Task: estimate the r2SCAN ΔSCF on r2SCAN+rVV10 geometries result for a surface Hf atom (bonded to 7 O, and to F of the adsorbate; 1.9 Å below the adsorbate-free surface's top heavy atom) beside reacted ClF3 (split into ClF2 (on Hf) and F (on Hf)) on OH-terminated m-HfO2(-111) (terminal OH: 2.3 nm⁻², bridging OH: 2.3 nm⁻²) (at a coverage of 0.76/nm²) (remark: its lab check passed, but had no case like this; its calibration, in a metal, may not carry over; other products may be lower; less sure for a transition metal in a compound).
Answer: core-level Hf 4f7/2 binding energy (from the vacuum level of the adsorbate-free surface, calibrated to one measured line) 21.94 eV